Calculated properties

SCAN predicts that RhCoAl₂ in P4/mmm, tetragonal (-1.5% uniaxial strain along [100]) has a computed energy gap of 0.00 eV.

HSEsol gives ordered W₀.₅Mo₀.₅BiCl in P-6m2, hexagonal a computed energy gap of 0.00 eV.

HSE06@PBE gives an atomically thin sheet of InGa₅Te₅Se (+2.25% biaxial strain in its plane) a computed energy gap of 1.75 eV.

GGA-PBEsol gives ScLuAl₂O₆ in P-3m1, trigonal a computed energy gap of 3.73 eV.